DFT results

Within DFT-r2SCAN, YNi2P2 (space group I4/mmm, tetragonal) is found to have a main component Vzz of the EFG tensor at P of 6.36 ×10²¹ V/m² and an electric field gradient asymmetry η at the phosphorus nucleus of 0.00. Within DFT-r2SCAN, CoBiSb (space group Pmn21) is found to have a main component Vzz of the EFG tensor at Co of -2.38 ×10²¹ V/m², an electric field gradient asymmetry η at the cobalt nucleus of 0.60, a magnitude of CQ(Co) of 24.2 MHz, a highest Co NQR frequency of 4.98 MHz, a main component Vzz of the EFG tensor at Bi of -44.2 ×10²¹ V/m² and an electric field gradient asymmetry η at the bismuth nucleus of 0.27. Within DFT-r2SCAN, CsH2PO2 (space group Pnma, orthorhombic) is found to have a main component Vzz of the EFG tensor at O of 7.13 ×10²¹ V/m², an electric field gradient asymmetry η at the oxygen nucleus of 0.20, a magnitude of CQ(O) of 4.42 MHz and a highest O NQR frequency of 1.31 MHz. NbNi2Pd (space group Pmmn, orthorhombic) was studied in DFT-r2SCAN, where its main component Vzz of the EFG tensor at Nb equals 4.01 ×10²¹ V/m², its electric field gradient asymmetry η at the niobium nucleus equals 0.21, its magnitude of CQ(Nb) equals 31.0 MHz, its highest Nb NQR frequency equals 5.15 MHz, its main component Vzz of the EFG tensor at Ni equals 1.51 ×10²¹ V/m² and its electric field gradient asymmetry η at the nickel nucleus equals 0.06. NiPd4AlAs (space group P4/mmm) was studied in DFT-r2SCAN, where its main component Vzz of the EFG tensor at Ni equals -2.93 ×10²¹ V/m², its electric field gradient asymmetry η at the nickel nucleus equals 0.00, its magnitude of CQ(Ni) equals 11.5 MHz, its highest Ni NQR frequency equals 5.73 MHz, its main component Vzz of the EFG tensor at Al equals -0.70 ×10²¹ V/m² and its electric field gradient asymmetry η at the aluminum nucleus equals 0.00. C10H22Cl4N2Pd (space group P21/c, monoclinic) was studied in r²SCAN+rVV10, where its main component Vzz of the EFG tensor at N equals -1.60 ×10²¹ V/m², its electric field gradient asymmetry η at the nitrogen nucleus equals 0.89, its magnitude of CQ(N) equals 0.793 MHz and its highest N NQR frequency equals 0.770 MHz. LaIr4B4 (space group P42/n, tetragonal) was studied in DFT-r2SCAN, where its main component Vzz of the EFG tensor at La equals 13.1 ×10²¹ V/m², its electric field gradient asymmetry η at the lanthanum nucleus equals 0.00, its magnitude of CQ(La) equals 65.5 MHz, its highest La NQR frequency equals 14.0 MHz, its main component Vzz of the EFG tensor at B equals 1.28 ×10²¹ V/m² and its electric field gradient asymmetry η at the boron nucleus equals 0.74. BaAl4O7 (space group C2/c, monoclinic) was studied in DFT-r2SCAN, where its main component Vzz of the EFG tensor at Ba equals 12.5 ×10²¹ V/m², its electric field gradient asymmetry η at the barium nucleus equals 0.15, its magnitude of CQ(Ba) equals 71.6 MHz and its highest Ba NQR frequency equals 35.9 MHz. Sr2NiPdAl4 (space group Amm2) was studied in DFT-r2SCAN, where its main component Vzz of the EFG tensor at Ni equals -2.63 ×10²¹ V/m², its electric field gradient asymmetry η at the nickel nucleus equals 0.84, its magnitude of CQ(Ni) equals 10.3 MHz, its highest Ni NQR frequency equals 5.73 MHz, its main component Vzz of the EFG tensor at Pd equals 8.50 ×10²¹ V/m² and its electric field gradient asymmetry η at the palladium nucleus equals 0.15. Tl3Cd2SnF9 (space group P-3m1, trigonal) was studied in DFT-r2SCAN, where its main component Vzz of the EFG tensor at Cd equals 1.69 ×10²¹ V/m², its electric field gradient asymmetry η at the cadmium nucleus equals 0.00, its main component Vzz of the EFG tensor at Sn equals -4.19 ×10²¹ V/m² and its electric field gradient asymmetry η at the tin nucleus equals 0.00. Cs2Sn(IO3)6 (space group R-3, rhombohedral) was studied in DFT-r2SCAN, where its main component Vzz of the EFG tensor at I equals -56.5 ×10²¹ V/m², its electric field gradient asymmetry η at the iodine nucleus equals 0.40, its magnitude of CQ(I) equals 940 MHz and its highest I NQR frequency equals 274 MHz. ThH2I2 (space group R-3m, rhombohedral) was studied in r²SCAN+rVV10, where its main component Vzz of the EFG tensor at Th equals 30.0 ×10²¹ V/m², its electric field gradient asymmetry η at the thorium nucleus equals 0.00, its magnitude of CQ(Th) equals 2258 MHz, its highest Th NQR frequency equals 677 MHz, its main component Vzz of the EFG tensor at H equals -0.48 ×10²¹ V/m² and its electric field gradient asymmetry η at the hydrogen nucleus equals 0.00. Within DFT-r2SCAN, Ag4PaF10 (space group I4/m) is found to have a main component Vzz of the EFG tensor at Ag of 3.45 ×10²¹ V/m² and an electric field gradient asymmetry η at the silver nucleus of 0.46. Within DFT-r2SCAN, Ag2ZnGa3 (space group Pmm2) is found to have a main component Vzz of the EFG tensor at Zn of -2.87 ×10²¹ V/m², an electric field gradient asymmetry η at the zinc nucleus of 0.16, a magnitude of CQ(Zn) of 8.45 MHz and a highest Zn NQR frequency of 2.52 MHz. Within DFT-r2SCAN, La3AuAl3Ge2 (space group P-62m, hexagonal) is found to have a main component Vzz of the EFG tensor at La of 5.17 ×10²¹ V/m², an electric field gradient asymmetry η at the lanthanum nucleus of 0.02, a magnitude of CQ(La) of 25.8 MHz, a highest La NQR frequency of 5.52 MHz, a main component Vzz of the EFG tensor at Al of 1.02 ×10²¹ V/m² and an electric field gradient asymmetry η at the aluminum nucleus of 0.60. Within DFT-r2SCAN, Sc2MnGe2 (space group C2/m, monoclinic) is found to have a main component Vzz of the EFG tensor at Mn of -1.72 ×10²¹ V/m², an electric field gradient asymmetry η at the manganese nucleus of 0.91, a magnitude of CQ(Mn) of 13.7 MHz and a highest Mn NQR frequency of 3.68 MHz.